First-principles data

When Fe2InSi (P4/mmm) is calculated with MACE-MPA-0 (machine-learned potential), the atomic volume is 14 Å³ per atom.